With PBE0-D4//rev-vdW-DF2, we obtain for solid Ba(C9H23N3)(C2H12B2N)2 (C9H23N3 has SMILES CN(C)CCN(C)CCN(C)C, C2H12B2N has SMILES [BH3-][N+]([BH3-])(C)C) (molecular crystal, space group P21/c, 4 formula units per primitive cell) (remark: the same calculation in rev-vdW-DF2 missed its lab check on differences between like compounds) an electronic sublimation energy (no vibrational corrections) of 130.6 kJ mol⁻¹, an approximate solid-to-gas enthalpy change at 298 K (static energy change − 2RT) of 125.7 kJ mol⁻¹ and a dispersion component (D4) of the static energy of sublimation of 120.9 kJ mol⁻¹.